First-principles data

When the mean spectrum of 8 random O atoms in In-Ga-Zn oxide (amorphous, 10:1:1 metal atomic ratio) (defect-free, quenched sample 1, 1 eV broadening, energy scale calibrated to ZnO's measured peak) is calculated with LAK with a full core hole on r2SCAN geometries (remark: not checked against measurements; a learned potential made the glass), the peak cross-section of the O K-edge absorption (1st of 2 peaks) is 0.94 Mb and the peak cross-section of the O K-edge absorption (2nd of 2 peaks) is 0.71 Mb.
When an O atom (neighbours Ga at 1.80 Å (which has 4 O), Zn at 1.99 Å (4 O), In at 2.16 Å (6 O)) in InGaZnO4 (amorphous, quench rate = 3 K/ps) (defect-free, quenched sample 2, 1 eV broadening, energy scale calibrated to ZnO's measured peak) is calculated with LAK with a full core hole on r2SCAN geometries (remark: not checked against measurements; a learned potential made the glass), the peak cross-section of the O K-edge absorption (1st of 3 peaks) is 1.13 Mb, the peak cross-section of the O K-edge absorption (2nd of 3 peaks) is 0.80 Mb and the peak cross-section of the O K-edge absorption (3rd of 3 peaks) is 0.41 Mb.
We ran r2SCAN with half a core hole on an O atom (neighbours Zn at 1.94 Å (which has 5 O), Zn at 1.99 Å (4 O), Zn at 2.00 Å (4 O), Zn at 2.01 Å (4 O)) in amorphous In-Zn oxide (In:Zn = 1:3) (defect-free, quenched sample 3, 1 eV broadening, energy scale calibrated to ZnO's measured peak) (remark: not checked against measurements; a learned potential made the glass) and found that its peak cross-section of the O K-edge absorption (1st of 2 peaks) is 1.39 Mb and its peak cross-section of the O K-edge absorption (2nd of 2 peaks) is 0.54 Mb.
When an O atom (neighbours Zn at 2.03 Å (which has 4 O), In at 2.09 Å (5 O), In at 2.19 Å (6 O), In at 2.27 Å (6 O)) in amorphous ternary oxide containing indium and zinc in a mole ratio of 1 to 1 (defect-free, quenched sample 1, 1 eV broadening, energy scale calibrated to ZnO's measured peak) is calculated with r2SCAN with a full core hole (remark: not checked against measurements; a learned potential made the glass), the peak cross-section of the O K-edge absorption (1st of 3 peaks) is 1.02 Mb, the peak cross-section of the O K-edge absorption (2nd of 3 peaks) is 0.68 Mb and the peak cross-section of the O K-edge absorption (3rd of 3 peaks) is 0.79 Mb.
When an O atom (neighbours Ga at 1.90 Å (which has 5 O), In at 2.10 Å (5 O), In at 2.20 Å (6 O), In at 2.32 Å (6 O)) in amorphous ternary oxide containing indium and gallium in a mole ratio of 3 to 1 (defect-free, quenched sample 3, 1 eV broadening, energy scale calibrated to ZnO's measured peak) is calculated with r2SCAN with half a core hole (remark: not checked against measurements; a learned potential made the glass), the peak cross-section of the O K-edge absorption (1st of 2 peaks) is 0.98 Mb and the peak cross-section of the O K-edge absorption (2nd of 2 peaks) is 1.00 Mb.
We ran r2SCAN with half a core hole on an O atom (neighbours Ga at 1.87 Å (which has 5 O), In at 2.06 Å (6 O), In at 2.10 Å (5 O)) in amorphous In-Ga-Zn oxide (In:Ga:Zn = 2:1:1) (defect-free, quenched sample 3, 1 eV broadening, energy scale calibrated to ZnO's measured peak) (remark: not checked against measurements; a learned potential made the glass) and found that its peak cross-section of the O K-edge absorption (1st of 3 peaks) is 0.70 Mb, its peak cross-section of the O K-edge absorption (2nd of 3 peaks) is 0.82 Mb and its peak cross-section of the O K-edge absorption (3rd of 3 peaks) is 0.99 Mb.
When an O atom (neighbours Zn at 1.98 Å (which has 4 O), In at 2.14 Å (6 O), In at 2.23 Å (6 O), In at 2.24 Å (6 O)) in In-Ga-Zn oxide (amorphous, 3:1:2 metal atomic ratio) (defect-free, quenched sample 2, 1 eV broadening, energy scale calibrated to ZnO's measured peak) is calculated with r2SCAN with a full core hole (remark: not checked against measurements; a learned potential made the glass), the peak cross-section of the O K-edge absorption (1st of 4 peaks) is 1.04 Mb, the peak cross-section of the O K-edge absorption (2nd of 4 peaks) is 0.74 Mb, the peak cross-section of the O K-edge absorption (3rd of 4 peaks) is 0.64 Mb and the peak cross-section of the O K-edge absorption (4th of 4 peaks) is 0.36 Mb.
When an O atom (neighbours Ga at 1.85 Å (which has 4 O), Ga at 1.88 Å (3 O), Zn at 2.01 Å (5 O); 2.78 Å from the defect) at an O vacancy (charge 0; the missing O was bonded to 1 In, 1 Ga and 1 Zn; nearest metals Ga at 1.4 Å, In at 1.8 Å, Zn at 2.5 Å, In at 3.5 Å and In at 3.5 Å) in In-Ga-Zn oxide (amorphous, 1:1:4 metal atomic ratio) (1 eV broadening, energy scale calibrated to ZnO's measured peak) is calculated with r2SCAN with half a core hole (remark: not checked against measurements; a learned potential made the glass), the peak cross-section of the O K-edge absorption (1st of 2 peaks) is 1.50 Mb and the peak cross-section of the O K-edge absorption (2nd of 2 peaks) is 0.51 Mb.